crystal; case; method; remark; Arrhenius activation energy at 400 °C, relative to the adsorbed state [eV]; lg(k/s⁻¹) for the reaction starting from the adsorbed state, 400 °C; log10 k_r (reverse reaction, k_r in s⁻¹) at 400 °C; log10 of the reaction probability per surface collision at 400 °C
methylated amorphous SiO2 (a model of SiOCH), with 2.8 Si-CH3 and 1.4 OH per nm²; "reaction O-[C3H9Si]* + MoCl5 → O-MoCl4* + [C3H9Si]Cl at a full inhibitor layer of (dimethylamino)trimethylsilane (bound by SiMe3(NMe2) + H* → SiC3H9* + C2H7N; 0.7 per nm²), 1.45 nm² cell, gas at 10 Pa"; transition-state theory on optB88-vdW//r²SCAN+rVV10; "not checked against measurements; one patch of a glass that a learned potential made; the slab may have a lower form; with estimated vibrations"; 1.79; -1.6; -1.3; -13.8
amorphous Si3N4 with surface densities of 4.3 NH2 and 4.3 NH per nm²; "reaction [C6H5S]* + MoCl5 → Cl* + [C6H5S]MoCl4 at a full inhibitor layer of benzenethiol (bound by PhSH + NH2* → C6H5S* + NH3; 3.4 per nm²), lateral cell area 1.16 nm², under 10 Pa of gas"; transition-state theory on optB88-vdW//r²SCAN+rVV10; "not checked against measurements; from a constrained structure, not a true saddle; its edge-sharing tetrahedra may be unusually reactive; one patch of a glass that a learned potential made; the slab has a lower form; with estimated vibrations"; 1.21; 1.6; -0.7; -10.4